crystal, case, method, remark, "binding energy of occupied level 1 (counted from the highest, with levels of like energy grouped) [eV]", "binding energy of occupied level 2 (counted from the highest, with levels of like energy grouped) [eV]", "binding energy of occupied level 3 (counted from the highest, with levels of like energy grouped) [eV]", "binding energy of occupied level 4 (counted from the highest, with levels of like energy grouped) [eV]", "binding energy of occupied level 5 (counted from the highest, with levels of like energy grouped) [eV]", "binding energy of occupied level 6 (counted from the highest, with levels of like energy grouped) [eV]"
gaseous Os(OH)4, name: tetrahydroxoosmium, G0W0@ωB97X-D3(BJ)//ωB97X-D3(BJ), not checked against measurements; a ground state's spin is unsure, 8.8, 9.2, 9.9, 10.9, 11.8, 12.0